DFT results

[transition-state theory on ωB97M-V//r2SCAN+rVV10] hydroxylated m-HfO₂(1̄11) (2.3 terminal OH/nm², 2.3 bridging OH/nm²), HfCl4 adsorbed on a full inhibitor layer of (dimethylamino)trimethylsilane (bound by SiMe3(NMe2) + H* → SiC3H9* + C2H7N; 3.1 per nm²), less one molecule per cell,, lateral cell area: 1.31 nm² (remark: not checked against measurements; the reference layer relaxed to a lower form; with estimated vibrations): Arrhenius Ea for molecular desorption at 250 °C = 2.68 eV, base-10 logarithm of the rate constant for desorption of the intact molecule in s⁻¹ at 150 °C = -13.0, base-10 logarithm of the rate constant for desorption of the intact molecule in s⁻¹ at 250 °C = -6.9, base-10 logarithm of the rate constant for desorption of the intact molecule in s⁻¹ at 350 °C = -2.7
[transition-state theory on r2SCAN+rVV10] Ru (0001), bare, dimethylbis(methylcyclopentadienyl)hafnium adsorbed, lateral cell area: 1.57 nm² (remark: the adsorbed molecule has a nearly broken bond): Arrhenius Ea for molecular desorption at 250 °C = 3.22 eV, log10 of the attempt frequency for molecular desorption in s⁻¹ at 250 °C = 19.7, base-10 logarithm of the rate constant for desorption of the intact molecule in s⁻¹ at 150 °C = -18.6, base-10 logarithm of the rate constant for desorption of the intact molecule in s⁻¹ at 250 °C = -11.3, base-10 logarithm of the rate constant for desorption of the intact molecule in s⁻¹ at 350 °C = -6.3, base-10 logarithm of the rate constant for desorption of the intact molecule in s⁻¹ at 450 °C = -2.8
[transition-state theory on optB88-vdW//r2SCAN+rVV10] bare W(110), MoF6 adsorbed on a full inhibitor layer of butanethiol (bound by BuSH → C4H9S* + ½ H2; 6.1 per nm²), less one molecule per cell,, 1.48 nm² cell (remark: not checked against measurements; the inhibitors move aside, over an unknown barrier; the reference layer relaxed to a lower form; with estimated vibrations): Arrhenius Ea for molecular desorption at 400 °C = 2.75 eV, base-10 logarithm of the rate constant for desorption of the intact molecule in s⁻¹ at 250 °C = -10.0, base-10 logarithm of the rate constant for desorption of the intact molecule in s⁻¹ at 400 °C = -4.0, base-10 logarithm of the rate constant for desorption of the intact molecule in s⁻¹ at 550 °C = -0.3
[transition-state theory on HSE06-D3(BJ)//r2SCAN+rVV10] amorphous SiO2 with 4.1 OH per nm², HfCl4 adsorbed on a full inhibitor layer of phenylphosphonic acid (bound by PhPO3H2 + OH* → PC6H6O3* + H2O; 3.4 per nm²), 1.45 nm² cell (remark: not checked against measurements; one patch of a glass that a learned potential made; the slab has a lower form; with estimated vibrations): Arrhenius Ea for molecular desorption at 250 °C = 1.57 eV, base-10 logarithm of the rate constant for desorption of the intact molecule in s⁻¹ at 150 °C = -0.8, base-10 logarithm of the rate constant for desorption of the intact molecule in s⁻¹ at 250 °C = 2.8, base-10 logarithm of the rate constant for desorption of the intact molecule in s⁻¹ at 350 °C = 5.3
[transition-state theory on r2SCAN+rVV10] bare Cu(100), tetrakis(dimethylamido)hafnium adsorbed on a full inhibitor layer of aniline (bound by aniline → C6H6N* + ½ H2; 3.9 per nm²), 1.01 nm² cell (remark: not checked against measurements; with estimated vibrations): Arrhenius Ea for molecular desorption at 250 °C = 0.68 eV, log10 of the attempt frequency for molecular desorption in s⁻¹ at 250 °C = 19.1, base-10 logarithm of the rate constant for desorption of the intact molecule in s⁻¹ at 150 °C = 10.9, base-10 logarithm of the rate constant for desorption of the intact molecule in s⁻¹ at 250 °C = 12.5
[transition-state theory on optB88-vdW//r2SCAN+rVV10] clean TiN (100) facet, tricarbonyl(trimethylenemethane)ruthenium adsorbed on a full inhibitor layer of benzaldehyde (bound by benzaldehyde → benzaldehyde*; 2.2 per nm²), less one molecule per cell,, lateral cell area: 1.78 nm² (remark: not checked against measurements; with estimated vibrations): Arrhenius Ea for molecular desorption at 250 °C = 1.06 eV, base-10 logarithm of the rate constant for desorption of the intact molecule in s⁻¹ at 150 °C = 6.7, base-10 logarithm of the rate constant for desorption of the intact molecule in s⁻¹ at 250 °C = 9.1, base-10 logarithm of the rate constant for desorption of the intact molecule in s⁻¹ at 350 °C = 10.7